DFT results

1. platinum (111) surface, bare before adsorption, with 5.0 × 10¹⁴ I atoms/cm² adsorbed, cell area 0.80 nm²: r²SCAN+rVV10 (remark: from a provisional projection; r2SCAN+rVV10's magnetism here may be an artefact) average per-bond ICOHP of a 3-fold platinum-coordinated iodine adatom at an fcc site (I–Pt bonds) -1.57 eV, mean ICOBI per I–Pt bond for I adsorbed in an fcc hollow and coordinated to 3 Pt 0.27